First-principles data

[DFT (r2SCAN)] Sc₄NiAu₃Pb₄ intermetallic (space group P-43m): elastic shear modulus = 39 GPa, Young's modulus (Y) = 103 GPa
[DFT (r2SCAN)] TaFeAl intermetallic (space group Cmcm): mean formation energy of a set of vacancies = 2.63 eV
[DFT (r2SCAN)] sodium lithium oxide NaLiO (space group Pnma): volume = 12 Å^3/atom
[vdW-DF-cx] 2H-TaSe2 (space group P63/mmc): exfoliation energy = 26.9 meV/Å²